Simulation summary

With r2SCAN, we obtain for Mo9Nb2Ta in #71 an average distance d_avg from Ta to the 8 nearest atoms of 2.759 Å.
With r2SCAN, we obtain for W12MoNb2Ta in #69 an average distance d_avg from Ta to the 8 nearest atoms of 2.765 Å.
With r2SCAN, we obtain for Ta3Nb2Ge in Cmmm an average distance d_avg from Ta to the 8 nearest atoms of 2.838 Å.
With r2SCAN, we obtain for Nb3Ta5Sc in #44 an average distance d_avg from Ta to the 8 nearest atoms of 2.882 Å.
With r2SCAN, we obtain for MnCr3Ta2 in #65 an average distance d_avg from Ta to the 8 nearest atoms of 2.619 Å.
Calculations on ZrTa2Ru4Ga in C2/m with r2SCAN yield an average distance d_avg from Ta to the 8 nearest atoms of 2.721 Å.
Calculations on Mo10NbTa in #12 with r2SCAN yield an average distance d_avg from Ta to the 8 nearest atoms of 2.754 Å and an average distance d_avg from Nb to the 8 nearest atoms of 2.750 Å.
With r2SCAN, we obtain for Re6VTa4Si in #38 an average distance d_avg from Ta to the 8 nearest atoms of 2.716 Å.